hexagonal CdAt$_{2}$ (P6$_{3}$mc, no. 186) by RS-DDH → calculated smallest direct gap 2.241 eV
monoclinic Ca$_{4}$H$_{6}$BrCl (C2/m, no. 12), +1.5% uniaxial strain along [010] by B3PW91 → calculated smallest direct gap 3.186 eV
rhombohedral potassium cadmium chloride (K$_{4}$CdCl$_{6}$) (R-3c, no. 167), +3% biaxial strain in the (0001) plane, other dimensions held by GW (G0W0@r²SCAN) → calculated smallest direct gap 6.906 eV
monoclinic C$_{2}$N$_{4}$O$_{4}$Te$_{3}$ (C2/c, no. 15), at 3 GPa by HSE06+D3 → calculated smallest direct gap 0.992 eV
Si2H6O2S (Cmcm) by DD-r²SCANH → calculated smallest direct gap 6.739 eV
orthorhombic C$_{2}$P$_{2}$Te$_{3}$ (Pnma, no. 62) by HSE → calculated smallest direct gap 0.736 eV, hole mass (harmonic mean over directions) 0.983 m_e
pyrite-type SnO$_{2}$ (Pa-3, no. 205), +2.25% shear strain between [110] and [001] by GW (G0W0@r²SCAN) → calculated smallest direct gap 2.677 eV; vs lab value: unstrained SnO2 (P42/mnm): band gap 3.62 eV (300 K)
monoclinic In$_{3}$Al$_{2}$Sb$_{3}$As$_{2}$ (Cm, no. 8) by r²SCAN → calculated smallest direct gap 0.499 eV